First-principles data

PBEsol on rescaled r2SCAN geometries gives helium trapped by the silicon vacancy in TiSi₂ (titanium disilicide) (Cmcm) (lowest in energy of the symmetry-distinct Si sites) (remark: not checked against measurements) a log10 of the vacancies per host atom needed to trap half of the He (100 °C) of -31.4, a log10 of the vacancies per host atom needed to trap half of the He (400 °C) of -17.9 and a log10 of the vacancies per host atom needed to trap half of the He (800 °C) of -11.7.

r2SCAN molecular dynamics gives the recoil ejection of AlBr from the surface of initially bare Al(111), then modified (added Br: 3.6 per nm²) (kick along the outward normal to the group AlBr as a whole with ligands that it shared with its neighbours, which has 9 Al-Al and 1 Br-Al bonds to the surface and whose Al lies 2.66 Å below the highest atom, 0.83 nm² cell at 0 K, one trajectory after a recoil of 3.212 eV) a force pulling the AlBr back (at 260.97 fs) of 0.27 eV/Å and a force pulling the AlBr back (at 373.94 fs) of 0.01 eV/Å.